{"formula": "Cu1 In1 Pd4", "sg": "No. 216", "xc": "PBEsol+SOC", "DOS within ~0.2 eV of EF [states/eV per atom]": 0.613}
{"formula": "brookite TiO2", "xc": "r²SCAN", "longest center-to-vertex distance in the O coordination polyhedron [Å]": 2.054}
{"formula": "Pt1 S6 Zr2", "sg": "No. 164", "xc": "r2SCAN+rVV10", "me* [m₀]": 0.62}
{"formula": "Pb3 S2 Se1", "sg": "No. 15", "xc": "PBEsol", "modulus of rigidity (Hill average) [GPa]": 31.63, "Hill-averaged Young's modulus [GPa]": 80.19, "Hill-averaged Poisson ratio": 0.268, "polycrystalline longitudinal sound velocity [km/s]": 3.541, "vt (polycrystal) [km/s]": 1.995}
{"formula": "Al3 Co1 Cu8 Ti4", "sg": "No. 123", "case": "under biaxial strain of +1.6% in the (001) plane, other dimensions fixed", "xc": "HSE06", "remark": "doubtful: the cells may be in different spin or electronic states, so their differences needn't come from the stated change", "DOS within ~0.4 eV of EF [states/eV per atom]": 0.399, "degree of spin polarisation around EF [%]": 8.36, "largest local magnetic moment (spin contribution) [μ_B]": 2.270}
{"formula": "GaPbIO6", "sg": "P312", "xc": "GW (G0W0 from HSE06)", "calculated band gap Eg [eV]": 4.50}
{"formula": "Ru2Co8Ni", "sg": "C2/m", "xc": "HSE06", "net magnetization [μB/atom]": 1.75}
{"formula": "Ir1 Se12 Y6", "sg": "No. 148", "xc": "PBEsol", "volume [Å3/atom]": 25.2}
{"formula": "Ag1 As2 Bi1 Se6", "case": "ultrathin sheet", "xc": "LDA", "calculated band gap Eg [eV]": 0.61}
{"formula": "Br2 Cl4 Rb2 Te1", "sg": "No. 139", "xc": "PBEsol", "volume [Å3/atom]": 31.2}
{"formula": "Ca2Ta2O7", "sg": "Fd-3m", "case": "-1% uniaxial strain along [110]", "xc": "PBEsol", "me* [m₀]": 0.68}
{"formula": "Ca1 K2 Se4 Ti1", "sg": "No. 10", "xc": "PET-MAD-S 1.6 (machine-learned potential)", "bulk modulus B0 [GPa]": 40}
{"formula": "As4 Fe2 Mo1 W1", "sg": "No. 6", "xc": "r²SCAN", "ΔHf [eV atom⁻¹]": -0.10}
{"formula": "Al2 C3 V5", "sg": "No. 166", "case": "+3% shear, axes [1-100] and [11-20]", "xc": "r2SCAN+D3(BJ)-ATM", "DOS within ~0.2 eV of EF [states/eV per atom]": 0.500}
{"formula": "Cr6In6P2N", "sg": "C2/m", "xc": "r²SCAN", "volume [Å3/atom]": 18.4}
{"formula": "Co1 Y1", "sg": "No. 194", "xc": "r²SCAN", "net magnetization [μB/atom]": 0.26, "observed": "Co1 Y1 (amorphous): saturation moment per atom 0.3 μB (film, 4.2 K)"}
{"formula": "Al1 Cu3 Y2", "sg": "No. 166", "xc": "PET-OMat-S (machine-learned potential)", "volume [Å3/atom]": 17.8}
{"formula": "Ba2 Ge1 O6 Zr1", "sg": "No. 123", "xc": "PBEsol", "calculated band gap Eg [eV]": 2.76}
{"formula": "Rb2 Se1 Te1 Tl2", "sg": "No. 15", "case": "lattice fixed to that of Cs2Rb2TeSe", "xc": "HSE06", "calculated band gap Eg [eV]": 1.35}
{"formula": "Bi1 La1 Sb1 Y1", "sg": "No. 160", "case": "uniaxially strained by +1% along [11-20]", "xc": "HISS+SOC", "calculated band gap Eg [eV]": 0.00}
{"formula": "Na3 P1 Se4", "sg": "No. 31", "xc": "HLE17", "calculated band gap Eg [eV]": 2.43}
{"formula": "Br6 Nb1 Rb2", "sg": "No. 225", "xc": "PET-MAD-S 1.6 (machine-learned potential)", "modulus of rigidity (Hill average) [GPa]": 6.67, "Hill-averaged Young's modulus [GPa]": 17.21, "stiffness matrix element C11 [GPa]": 18.49, "stiffness matrix element C12 [GPa]": 11.14, "stiffness matrix element C44 [GPa]": 9.94, "Hill-averaged Poisson ratio": 0.289}
{"formula": "Mn1 Pt14 Sn1", "sg": "No. 123", "xc": "MACE-MPA-0 (machine-learned potential)", "minimum optical phonon frequency ω_min at the Γ point (imaginary modes negative) [cm^-1]": 57.99}
{"formula": "Hg3 Mn3 Se2 Te4", "sg": "No. 156", "xc": "SevenNet-0 (machine-learned potential)", "remark": "without LO-TO splitting", "highest-frequency Γ mode without LO–TO splitting [cm^-1]": 199}
{"formula": "Al2 Cr1 Mn1 Pt4", "sg": "No. 123", "xc": "SevenNet-l3i5 (machine-learned potential)", "remark": "not the ground state; without LO-TO splitting", "highest-frequency Γ mode without LO–TO splitting [cm^-1]": 302}
{"formula": "Sr2LuBiO6", "sg": "C2/m", "case": "+1.6% biaxial strain in the (010) plane", "xc": "r²SCAN", "hole effective mass mh* harmonically averaged over directions [m₀]": 1.257, "E_strained − E_unstrained [meV per atom]": 5.811, "avg. in-plane stress (+ = tension) [GPa]": 4.197}
{"formula": "hexagonal close-packed Ti", "case": "(11-20) biaxial strain, ε = -0.5%", "xc": "PBEsol", "DOS within ~0.2 eV of EF [states/eV per atom]": 1.133, "average Fermi velocity [10⁵ m/s]": 2.546, "E_strained − E_unstrained [meV per atom]": 0.694, "avg. in-plane stress (+ = tension) [GPa]": -0.926}
{"formula": "AgNi2SbTe4", "sg": "I-42m", "xc": "LDA", "remark": "doubtful: it includes the strain energy of another functional's geometry", "ΔHf [eV atom⁻¹]": 0.06}
{"formula": "MgCdCoAs2O8", "sg": "P1", "xc": "r²SCAN", "largest local magnetic moment (spin contribution) [μ_B]": 2.691}
{"formula": "Ba2La2O5", "sg": "P21/c", "case": "+0.75% biaxial strain in the (001) plane", "xc": "PBEsol", "volume [Å3/atom]": 17.8}
{"formula": "Co4 Ni3 Pd3", "sg": "No. 156", "case": "uniaxially strained by -2% along [11-20]", "xc": "PBEsol", "DOS within ~0.2 eV of EF [states/eV per atom]": 1.145, "degree of spin polarisation around EF [%]": -67.35, "largest local magnetic moment (spin contribution) [μ_B]": 1.877, "E_strained − E_unstrained [meV per atom]": 4.339, "axial stress under uniaxial loading (tensile positive) [GPa]": -6.205}
{"formula": "Bi2 La1 Pb1", "sg": "No. 123", "xc": "HSE06", "calculated band gap Eg [eV]": 0.00}